Calculated properties

compound	symmetry	case	method	remark	result
AgLiZnGeTe4	I-4	-	PET-OMAD-S (machine-learned potential)	without LO-TO splitting	highest optical phonon frequency at Γ 364 cm-1
In₂Sn₇	P3̄1m	-	MACE-MPA-0 (machine-learned potential)	-	incompressibility 44 GPa
β-brass (CuZn)	Pm3̄m	-0.75% biaxial strain in the (111) plane	PBEsol	without LO-TO splitting	highest optical phonon frequency at Γ 219 cm-1
MoTlOF₂	Imma	C2/m order	PBEsol	-	volumetric mass density 8.202 g/cc; mean nearest-neighbour distance 2.199 Å; unit-cell edge length a 5.716 Å; lattice parameter b 8.776 Å; unit-cell parameter c 5.720 Å